First-principles data

Q: What does DFT-r2SCAN give for a Ga atom (bonded to 4 O; 3.16 Å from the defect) at an O vacancy holding two H (charge +2; as one H on metal and a hydroxyl; the missing O was bonded to 1 In, 1 Ga and 2 Zn; nearest metals Zn at 1.9 Å, Zn at 2.0 Å, Ga at 2.2 Å, In at 2.4 Å and Ga at 3.5 Å) in a-In–Ga–Zn–O with cation ratio In:Ga:Zn = 1:4:1 (remark: such values missed their lab check; a learned potential made the glass; the structure isn't a minimum in HSE06)?
A: The gallium-71 quadrupolar coupling C_Q is 12.4 MHz and the asymmetry parameter of the nuclear quadrupole interaction is 0.34.

Task: estimate the LAK on r²SCAN geometries result for a Ga atom (with a share of the trapped electrons; neighbours O at 1.83, 1.84 and 1.93 Å; nearest metal Ga at 2.35 Å; 1.66 Å from the defect) at an O vacancy holding one H (charge -1; as H on metal; the missing O was bonded to 3 Ga; nearest metals Ga at 1.7 Å, Ga at 2.0 Å, Ga at 2.2 Å, Ga at 3.0 Å and Zn at 3.3 Å) in amorphous InGaZnO₄ cooled from the melt at 3 K/ps (remark: such values missed their lab check; a learned potential made the glass; metals trap two of the electrons, and in HSE06 such forms are almost never as stable as charge +1).
Answer: gallium-71 quadrupolar coupling C_Q 19.2 MHz and asymmetry parameter of the nuclear quadrupole interaction 0.77

Task: estimate the DFT-HSE06 result for W on Hf's site in HfZrO4 (space group Pc) (polar orthorhombic phase, Hf and Zr in alternate (001) planes, charge -2, spin 1, about C1 symmetry, nucleus: O with 1 Hf at 2.10 Å, 1 W at 2.10 Å and 2 Zr at 2.14 to 2.20 Å, 2.1 Å from the atom with the most spin) (remark: this charge is never the stable one).
Answer: isotropic ¹⁷O hyperfine constant A_iso 1.19 MHz, ¹⁷O dipolar hyperfine coupling T (A∥ = a_iso + 2T) 2.38 MHz, ¹⁷O quadrupolar coupling constant CQ -1.35 MHz, nuclear quadrupole coupling asymmetry η 0.58, atomic spin population (Voronoi partitioning) 0.048 electrons and spin-up minus spin-down p occupation in the atom's PAW sphere 0.007 electrons

Task: estimate the RPBE//r²SCAN+rVV10 result for the reaction AsH2* → AsH* + H* (decomposition of an adsorbed fragment; the group's H moves to a surface P atom that is three or more bonds from its site, and its As atom bonds to a surface P atom that is three or more bonds from its site) at two bonded surface atoms (Ga-AsH2 and P-H) on otherwise uncovered GaP(110) (1.25 nm² surface cell) (remark: not checked against measurements).
Answer: energy change of the reaction 1.41 eV